Computed values

| Crystal | Symmetry | System | Functional | Remark | Result |
|---|---|---|---|---|---|
| MoFe4 | I4/m | (110) surface, 13.5 Å film | EAM (force field) | - | surface energy σ 1.8 J m⁻² |
| TaTiNi10 | C2/m | - | SevenNet-0 (machine-learned potential) | - | polycrystalline shear wave velocity 2.646 km/s; Debye temperature from elastic constants 392.7 K |
| BaIr2In9 | P6/mmm | Sn substituting for In (10-fold site), 1 in 18 | r²SCAN | - | N(E) within ~0.4 eV of E_F 0.258 states/eV per atom |
| Mg3La3PdAu2 | P31m | neutral La-on-Mg antisite, 54-atom cell, from the pure elements | GGA-PBEsol | - | defect formation energy 0.6 eV |
| AgScBaS2Se | Cmcm, no. 63 | - | GGA-PBEsol | - | polycrystalline shear wave velocity 1.810 km/s; Debye temperature from elastic constants 213.5 K |
| ordered Hf0.375Ti0.625Si | Pm, no. 6 | Sb_Si center (site 4 of 8), 1 in every 16 substituted | GGA-PBEsol | - | substitution energy 2.0 eV |
| Mo7Nb | R-3m, no. 166 | Nb_Mo[0] center (site 1 of 3), in the niobium-rich limit, using a cell of 32 atoms | GGA-PBEsol | - | defect formation energy -0.4 eV |
| CsMnInCl6 | P312 | (11-20) surface, 9.8 Å film | HSE06 | - | average nearest-neighbor distance ⟨d_NN⟩ 2.551 angstrom; slab thickness between the outermost nuclei 9.883 angstrom; separation of the closest pair of atoms 2.300 angstrom |
| YNiB4 | I4/mmm | neutral Y vacancy (site 2 of 2), 24-atom cell | r²SCAN-L | - | N(E) within ~0.4 eV of E_F 0.253 states/eV per atom |
| ZnRhHfSc(110) surface | P4mm, no. 99 | 9.1-Å-thick slab | GGA-PBEsol | - | N(E) within ~0.2 eV of E_F 0.705 states/eV per atom |
| SnIn2Ti5(100) surface | I4/mmm, no. 139 | 6.2-Å-thick slab | r²SCAN | - | work function φ 4.2 eV |
| PdNi3Ti2Si2Ge2 | C2, no. 5 | - | MS-PBEl | - | calculated band gap 0.0 eV |
| Al2BAs3 | Imm2, no. 44 | P_As center (next to 2 Al and 2 B), 1 in every 27 substituted | LDA | - | calculated largest gap near E_F 0.771 eV; calculated electronic gap between occupied and empty levels 0.771 eV |
| TaZrSr2O6 | P-1, no. 2 | - | HSE06 | - | N(E) within ~0.4 eV of E_F 0.197 states/eV per atom |
| SnPd8As2(100) surface | P-1, no. 2 | 4.5-Å-thick slab | BEEF-vdW | doubtful: it includes the strain energy of another functional's geometry | surface energy σ 1.0 J m⁻² |
| SnLu2Cl2 | P-3m1, no. 164 | 2D form, 1L | rev-vdW-DF2 | - | cleaving energy 0.2 J m⁻² |